First-principles data

r2SCAN+rVV10 gives monoclinic LaBr3Cl2O4 [P2/m] a net spin moment of 0.00 Bohr magnetons per atom.

r²SCAN predicts that trigonal Cs2Te·3H2O [P3m1] has a net spin moment of 0.00 Bohr magnetons per atom.